formula  space group  theory  total magnetic moment per atom [Bohr magnetons per atom]
orthorhombic Fe$_2$GaAl  Pmmm, orthorhombic  r²SCAN  0.0